Simulation summary

Crystal  Symmetry  Functional  Result
KUH2Cl8  P-1  r²SCAN+rVV10  sizes of spin moments (with spin-orbit coupling, U) 0.99 μB; net spin moment (with spin-orbit coupling) 0.93 μB per formula unit
orthorhombic CeEuTe6 (cerium europium telluride)  Amm2  r²SCAN+rVV10  sizes of spin moments (with spin-orbit coupling, Ce) 0.85 μB; sizes of spin moments (with spin-orbit coupling, Eu) 6.63 μB
rhombohedral BiCr4Se8 (bismuth chromium selenide)  R-3m  DFT (r2SCAN)  sizes of spin moments (with spin-orbit coupling, Se) 0.17 μB; net spin moment (with spin-orbit coupling) 11.11 μB per formula unit
rhombohedral Li6IrO6 (lithium iridium oxide)  R-3  DFT (r2SCAN)  sizes of spin moments (with spin-orbit coupling, Ir) 1.12 μB; sizes of spin moments (with spin-orbit coupling, O) 0.16 μB
cubic Y-Co-Au compound Y12Co6Au  Im-3  DFT (r2SCAN)  sizes of spin moments (with spin-orbit coupling, Co) 0.91 μB; sizes of spin moments (with spin-orbit coupling, Au) 0.13 μB; net spin moment (with spin-orbit coupling) 0.56 μB per formula unit
double perovskite LiLa2IrO6  -  DFT (r2SCAN)  sizes of spin moments (with spin-orbit coupling, Ir) 0.71 μB
monoclinic Ni2Pt6Ge (nickel platinum germanide)  C2/m  DFT (r2SCAN)  sizes of spin moments (with spin-orbit coupling, Ni) 0.92 μB; sizes of spin moments (with spin-orbit coupling, Pt) 0.12 μB; net spin moment (with spin-orbit coupling) 2.41 μB per formula unit
tetragonal Ti-Pt-Al compound Ti2PtAl  P4/mmm  DFT (r2SCAN)  sizes of spin moments (with spin-orbit coupling, Ti) 0.65 μB
tetragonal Eu-Y-Pb compound EuYPb6  P4/mmm  DFT (r2SCAN)  sizes of spin moments (with spin-orbit coupling, Eu) 6.86 μB
rhombohedral TiTa4S10 (titanium tantalum sulfide)  R3m  r²SCAN+rVV10  sizes of spin moments (with spin-orbit coupling, Ta) 0.20 μB; net spin moment (with spin-orbit coupling) 1.79 μB per formula unit
trigonal RbMnNpBr6 (rubidium manganese neptunium bromide)  P-31c  r²SCAN+U+rVV10  sizes of spin moments (with spin-orbit coupling, Mn) 4.57 μB; sizes of spin moments (with spin-orbit coupling, Np) 3.62 μB
sillenite-type Bi12CrO20  -  r²SCAN+U  sizes of spin moments (with spin-orbit coupling, Cr) 1.50 μB; net spin moment (with spin-orbit coupling) 1.99 μB per formula unit